First-principles data

According to ωB97M-V/SMD//B3LYP-D4, aqueous hydrolysis of the silicon–nitrogen bond by H2O in silicon nitride modeled as the Si(NH2)3-N(SiH3)2 cluster (3 further explicit waters, in pure water, associative path) (remark: this method missed its lab check; in ωB97M-V/SMD it lies below a neighboring minimum, so is no barrier from that side) has a ΔG of TS2 vs. separated reactants (H transfer, 25 °C) of 52.7 kJ mol⁻¹.
At the PBE0-D3(BJ)/SMD//B3LYP-D4 level, the aqueous cleavage of the Si-Si bond of SiH2(SiH3)-SiH3 (a cluster model of silicon) by F⁻ with NH4⁺ (3 further explicit waters, etchant at 1 mol/L, its parts already together, associative path) (remark: this method missed its lab check; no saddle was found, so a constrained structure stands in for it; in ωB97M-V/SMD it lies below a neighboring minimum, so is no barrier from that side) shows a Gibbs energy change from the separated reactants to transition state 2 (Si–Si bond scission) at 25 °C of 104.9 kJ mol⁻¹.
According to ωB97M-V/C-PCM//B3LYP-D4, H3PO4 attack on a Si(OSiH3)2(OH)-OH cluster representing SiO2 with Si–O bond rupture in aqueous medium (3 further explicit waters, etchant at 1 mol/L, associative path) (remark: this method missed its lab check; in ωB97M-V/SMD it lies below a neighboring minimum, so is no barrier from that side) has a ΔG of TS2 vs. separated reactants (H transfer, 25 °C) of 56.2 kJ mol⁻¹.
According to r2SCAN-D4/SMD//B3LYP-D4, the aqueous cleavage of the Si-N bond of Si(OH)3-NHSiH3 (a cluster model of silicon nitride) by water (helped by NH3) (3 further explicit waters, etchant at 1 mol/L, associative path) (remark: this method missed its lab check; in ωB97M-V/SMD it lies below a neighboring minimum, so is no barrier from that side) has a ΔG of TS2 vs. separated reactants (H transfer, 25 °C) of 40.9 kJ mol⁻¹ and a G(TS4) − G(separated reactants) for Si-N cleavage at 25 °C of 25.3 kJ mol⁻¹.
At the r2SCAN-D4/SMD//B3LYP-D4 level, the aqueous cleavage of the Si-O bond of Si(OH)3-OSO2OH (a cluster model of SiO2 in sulfuric acid) by H3PO4 (3 further explicit waters, etchant at 1 mol/L, associative path) (remark: this method missed its lab check; in ωB97M-V/SMD it lies below a neighboring minimum, so is no barrier from that side) shows a ΔG‡ of the second TS (Si–O scission with H transfer, 25 °C) measured from the separated reactants of -10.6 kJ mol⁻¹.
At the DLPNO-CCSD(T)/CBS//B3LYP-D4 plus ωB97M-V/SMD solvation level, the aqueous-phase reaction of H2O with SiH2F-SiH3 (Si cluster model) that breaks the Si-Si bond (3 further explicit waters, in pure water, associative path) (remark: this method missed its lab check; the vibrations don't confirm a saddle) shows a Gibbs energy change from the separated reactants to transition state 2 (Si–Si bond scission) at 25 °C of 107.2 kJ mol⁻¹.
According to ωB97M-V/C-PCM//B3LYP-D4, the aqueous cleavage of the Si-Ge bond of SiH(GeH3)(SiH3)-GeH3 (a cluster model of SiGe) by HF2⁻ (3 further explicit waters, etchant at 1 mol/L, associative path) (remark: this method missed its lab check; no saddle was found, so a constrained structure stands in for it) has a Gibbs free energy of TS2 (Si–Ge bond cleavage) relative to the separated reactants at 25 °C of 92.3 kJ mol⁻¹.
At the ωB97M-V/SMD//B3LYP-D4 level, Si–O bond cleavage in Si(OH)3-OSiH3 (SiO2 cluster model) by HF with H3PO4 in aqueous solution (3 further explicit waters, etchant at 1 mol/L, its parts already together, associative path) (remark: this method missed its lab check; in ωB97M-V/SMD it lies below a neighboring minimum, so is no barrier from that side) shows a ΔG of TS2 vs. separated reactants (H transfer, 25 °C) of 40.4 kJ mol⁻¹ and a Gibbs free energy of TS3 (Si-O bond cleavage) relative to the separated reactants at 25 °C of 35.3 kJ mol⁻¹.
According to r2SCAN-D4/SMD//B3LYP-D4, aqueous Sc-N scission with the HF/H3O⁺ pair as the etchant (Sc(OH)2(H2O)-NHSc(OH)2(H2O) cluster for ScN) (3 further explicit waters, etchant at 1 mol/L, its parts already together, a path on which the metal first binds the new group) (remark: this method missed its lab check; no saddle was found, so a constrained structure stands in for it; includes the metal's uptake of water; the metal may hold too few waters; forms with a further bridge, which can be much lower, were left out) has a Gibbs free energy of TS2 (Sc–N bond cleavage) relative to the separated reactants at 25 °C of -109.6 kJ mol⁻¹.
According to DLPNO-CCSD(T)/CBS//B3LYP-D4 plus ωB97M-V/SMD solvation, the aqueous cleavage of the Si-N bond of Si(NH2)2(OH)-NHSiH3 (a cluster model of silicon nitride) by HF (3 further explicit waters, etchant at 1 mol/L, associative path) (remark: this method missed its lab check; in ωB97M-V/SMD it lies below a neighboring minimum, so is no barrier from that side) has a ΔG of TS2 vs. separated reactants (H transfer, 25 °C) of -3.7 kJ mol⁻¹, a ΔG (separated reactants → TS5, H transfer, T = 25 °C) of -16.0 kJ mol⁻¹ and a Gibbs energy of the seventh transition state relative to the separated reactants (Si-N breaks, 25 °C) of -9.5 kJ/mol.
According to LC-ωPBE-D3(BJ)/SMD//B3LYP-D4, the aqueous cleavage of the Si-N bond of Si(NH2)3-NHSi(OH)3 (a cluster model of silicon nitride) by acid hydrolysis with H3O⁺ (3 further explicit waters, etchant at 1 mol/L, associative path) (remark: this method missed its lab check; in ωB97M-V/SMD it lies below a neighboring minimum, so is no barrier from that side) has a ΔG of TS2 vs. separated reactants (H transfer, 25 °C) of -12.9 kJ mol⁻¹.
According to r2SCAN-D4/SMD//B3LYP-D4, the aqueous cleavage of the Si-N bond of SiF3-NHSiH3 (a cluster model of silicon nitride) by F⁻ (no further explicit waters, etchant at 1 mol/L, associative path) (remark: this method missed its lab check; no saddle was found, so a constrained structure stands in for it; with so few waters the separated reactants lie too high, so the etchant seems too reactive) has a Gibbs free energy of TS2 (Si–N bond cleavage) relative to the separated reactants at 25 °C of 91.4 kJ mol⁻¹.
At the ωB97M-V/C-PCM//B3LYP-D4 level, Ge–O bond cleavage in Ge(OH)3-OGe(OH)3 (GeO2 cluster model) by HF2⁻ and NH4⁺ in aqueous solution (3 further explicit waters, etchant at 1 mol/L, its parts already together, associative path) (remark: this method missed its lab check; in ωB97M-V/SMD it lies below a neighboring minimum, so is no barrier from that side) shows a ΔG of TS2 vs. separated reactants (H transfer, 25 °C) of 0.6 kJ mol⁻¹.
At the ωB97M-V/C-PCM//B3LYP-D4 level, the aqueous cleavage of the Si-N bond of Si(NHSiH3)3-NH2 (a cluster model of silicon nitride) by water (helped by HF) (3 further explicit waters, etchant at 1 mol/L, associative path) (remark: this method missed its lab check; in ωB97M-V/SMD it lies below a neighboring minimum, so is no barrier from that side) shows a Gibbs free energy of TS2 (Si–N bond cleavage) relative to the separated reactants at 25 °C of 12.6 kJ mol⁻¹.
According to PBE0-D3(BJ)/SMD//B3LYP-D4, the rupture of the Si–O bond of the HSQ model compound SiH2(OH)–OSiH3 by the HF2⁻ anion in aqueous media (3 further explicit waters, etchant at 1 mol/L, associative path) (remark: this method missed its lab check; no saddle was found, so a constrained structure stands in for it) has a ΔG‡ of the second TS (Si–O scission with H transfer, 25 °C) measured from the separated reactants of 40.5 kJ mol⁻¹.
According to LC-ωPBE-D3(BJ)/SMD//B3LYP-D4, H3O⁺-assisted hydrolysis of Ga(OH)2(H2O)–PH2 (a cluster mimicking GaP) at the Ga–P bond in water (1 further explicit water, etchant at 1 mol/L, hydrolysis) (remark: this method missed its lab check; in ωB97M-V/SMD it lies below a neighboring minimum, so is no barrier from that side; includes the metal's uptake of water; the metal may hold too few waters; with so few waters the separated reactants lie too high, so the etchant seems too reactive) has a Gibbs free energy of TS2 (Ga–P bond cleavage) relative to the separated reactants at 25 °C of -6.0 kJ mol⁻¹.
At the LC-ωPBE-D3(BJ)/SMD//B3LYP-D4 level, cleavage of the Si–O bond in Si(CH3)(OH)2-OH, a molecular model of low-k organosilicate glass, by aqueous H3PO4 (3 further explicit waters, etchant at 1 mol/L, associative path) (remark: this method missed its lab check; in ωB97M-V/SMD it lies below a neighboring minimum, so is no barrier from that side) shows a Gibbs free energy of TS2 (Si–O bond cleavage) relative to the separated reactants at 25 °C of 61.0 kJ mol⁻¹.
At the LC-ωPBE-D3(BJ)/SMD//B3LYP-D4 level, the aqueous cleavage of the Si-O bond of Si(OH)3-OTi(OH)3 (a cluster model of a silicate of Ti) by acid hydrolysis with H3O⁺ (3 further explicit waters, etchant at 1 mol/L, associative path) (remark: this method missed its lab check; in ωB97M-V/SMD it lies below a neighboring minimum, so is no barrier from that side; includes the metal's uptake of water; the metal may hold too few waters; forms with a further bridge, which can be much lower, were left out) shows a ΔG of TS2 vs. separated reactants (H transfer, 25 °C) of 61.1 kJ mol⁻¹.
At the PBE0-D3(BJ)/SMD//B3LYP-D4 level, HCl attack on a GeH2(SiH3)-OH cluster representing SiGe with Ge–O bond rupture in aqueous medium (3 further explicit waters, etchant at 1 mol/L, its parts already together, associative path) (remark: this method missed its lab check; no saddle was found, so a constrained structure stands in for it; in ωB97M-V/SMD it lies below a neighboring minimum, so is no barrier from that side) shows a Gibbs free energy of TS2 (Ge–O bond cleavage) relative to the separated reactants at 25 °C of -3.1 kJ mol⁻¹.
At the LC-ωPBE-D3(BJ)/SMD//B3LYP-D4 level, aqueous Si-O scission with the H3PO4/H3O⁺ pair as the etchant (Si(OSiH3)2F-OSiH3 cluster for SiO2) (3 further explicit waters, etchant at 1 mol/L, its parts already together, associative path) (remark: this method missed its lab check; in ωB97M-V/SMD it lies below a neighboring minimum, so is no barrier from that side) shows a ΔG of TS2 vs. separated reactants (H transfer, 25 °C) of 48.6 kJ mol⁻¹.
According to ωB97M-V/SMD//B3LYP-D4, the aqueous cleavage of the Si-Ge bond of Si(OSiH3)(GeH3)2-GeH3 (a cluster model of SiGe under its native oxide) by HF2⁻ (3 further explicit waters, etchant at 1 mol/L, associative path) (remark: this method missed its lab check; no saddle was found, so a constrained structure stands in for it) has a Gibbs free energy of TS2 (Si–Ge bond cleavage) relative to the separated reactants at 25 °C of 55.6 kJ mol⁻¹.
At the ωB97M-V/SMD//B3LYP-D4 level, H3O⁺-assisted Si–N bond scission by HF in water at a corner SiF-NH unit of the silicon nitride cage cluster Si4(NH)6 with its remaining corners capped by H (3 further explicit waters, etchant at 1 mol/L, its parts already together, associative path) (remark: this method missed its lab check; in ωB97M-V/SMD it lies below a neighboring minimum, so is no barrier from that side) shows a Gibbs free energy of TS2 (Si–N bond cleavage) relative to the separated reactants at 25 °C of -89.2 kJ mol⁻¹.
At the r2SCAN-D4/SMD//B3LYP-D4 level, the aqueous cleavage of the Si-N bond of Si(OPO(OH)2)(OH)2-NHSiH3 (a cluster model of nitride in phosphoric acid) by water (helped by H3PO4) (3 further explicit waters, etchant at 1 mol/L, associative path) (remark: this method missed its lab check; in ωB97M-V/SMD it lies below a neighboring minimum, so is no barrier from that side) shows a ΔG of TS2 vs. separated reactants (H transfer, 25 °C) of -22.3 kJ mol⁻¹.
At the r2SCAN-D4/SMD//B3LYP-D4 level, the aqueous cleavage of the B-F bond of [B(OH)F2-F]⁻ by water (helped by HF) (3 further explicit waters, etchant at 1 mol/L, dissociative path) (remark: this method missed its lab check; no saddle was found, so a constrained structure stands in for it) shows a Gibbs energy of the B–O bond-forming transition state (TS2) at 25 °C measured from the reactants at infinite separation of 76.3 kJ mol⁻¹.
According to ωB97M-V/C-PCM//B3LYP-D4, the aqueous cleavage of the Sb-O bond of Sb(OH)2-OSb(OH)2 (a cluster model of the native oxide of a III-V compound of Sb) by H3PO4 (3 further explicit waters, etchant at 1 mol/L, associative path) (remark: this method missed its lab check; no saddle was found, so a constrained structure stands in for it) has a Gibbs free energy of TS2 (Sb–O bond cleavage) relative to the separated reactants at 25 °C of 18.6 kJ mol⁻¹.
According to ωB97M-V/SMD//B3LYP-D4, the aqueous cleavage of the Si-O bond of SiH(SiH3)2-OH (a cluster model of silicon) by HF with H3O⁺ (3 further explicit waters, etchant at 1 mol/L, its parts already together, associative path) (remark: this method missed its lab check; no saddle was found, so a constrained structure stands in for it) has a Gibbs free energy of TS2 (Si–O bond cleavage) relative to the separated reactants at 25 °C of 27.3 kJ mol⁻¹.
At the ωB97M-V/C-PCM//B3LYP-D4 level, the cleavage by aqueous HCl of the Zr–N bond in a Zr(OH)3-NHZr(OH)3 cluster modeling the oxidized surface of zirconium nitride (3 further explicit waters, etchant at 1 mol/L, its parts already together, a path on which the metal first binds the new group) (remark: this method missed its lab check; no saddle was found, so a constrained structure stands in for it; includes the metal's uptake of water; the metal may hold too few waters; forms with a further bridge, which can be much lower, were left out) shows a Gibbs free energy of TS2 (Zr–N bond cleavage) relative to the separated reactants at 25 °C of -171.3 kJ mol⁻¹.
According to ωB97M-V/C-PCM//B3LYP-D4, Si–Si bond scission by HF2⁻ in water for the silicon model cluster Si(SiH3)2(OH)–SiH3 (1 further explicit water, etchant at 1 mol/L, associative path) (remark: this method missed its lab check; no saddle was found, so a constrained structure stands in for it; with so few waters the separated reactants lie too high, so the etchant seems too reactive) has a Gibbs energy change from the separated reactants to transition state 2 (Si–Si bond scission) at 25 °C of 69.4 kJ mol⁻¹.
At the LC-ωPBE-D3(BJ)/SMD//B3LYP-D4 level, the Ge-O bond-breaking step in wet etching of GeO2 (modeled by the GeCl(OH)2-OGeH3 cluster) by liquid water (3 further explicit waters, in pure water, associative path) (remark: this method missed its lab check; in ωB97M-V/SMD it lies below a neighboring minimum, so is no barrier from that side) shows a ΔG of TS2 vs. separated reactants (H transfer, 25 °C) of 22.5 kJ mol⁻¹ and a free energy of the third activated complex (H transfer) relative to the sum of the individual reactant free energies at 25 °C of 14.2 kJ mol⁻¹.
According to ωB97M-V/C-PCM//B3LYP-D4, the aqueous cleavage of the Zn-O bond of Zn(OH)(H2O)2-OIn(OH)2(H2O) (a cluster model of an oxide of In, Ga, Zn or Sn, such as IGZO or ITO) by oxalic acid (3 further explicit waters, etchant at 1 mol/L, a path on which the metal first binds the new group) (remark: this method missed its lab check; the vibrations don't confirm a saddle; includes the metal's uptake of water; the metal may hold too few waters; forms with a further bridge, which can be much lower, were left out) has a Gibbs energy of the Zn–O bond-forming transition state (TS2) at 25 °C measured from the reactants at infinite separation of -64.3 kJ mol⁻¹.
According to ωB97M-V/SMD//B3LYP-D4, the H3O⁺-assisted cleavage of the Si-O bond in the HSQ model cluster SiH(OSiH3)2-OSiH3 by aqueous HF (3 further explicit waters, etchant at 1 mol/L, its parts already together, associative path) (remark: this method missed its lab check; in ωB97M-V/SMD it lies below a neighboring minimum, so is no barrier from that side) has a Gibbs free energy of TS2 (Si–O bond cleavage) relative to the separated reactants at 25 °C of 49.0 kJ mol⁻¹.
At the ωB97M-V/C-PCM//B3LYP-D4 level, the acid hydrolysis of the Si–C bond in Si(CH2SiH3)(OH)2-CH2SiH3 (a cluster model of SiC or SiCO) by H3O⁺ in aqueous solution (3 further explicit waters, etchant at 1 mol/L, direct path with no adduct) (remark: this method missed its lab check; no saddle was found, so a constrained structure stands in for it; probably too high, as the hydronium must stay beside the bond) shows a Gibbs energy of the second transition state relative to the separated reactants (Si-O forms and Si-C breaks, 25 °C) of 151.5 kJ/mol.